formula	space group	theory	ρ_calc [g/cm3]	E_hull (compound itself excluded from the hull) [meV per atom]	cohesive energy [eV/atom]
PtNi₃Cs₄O₈	No. 8	r²SCAN	4.74	14	4.07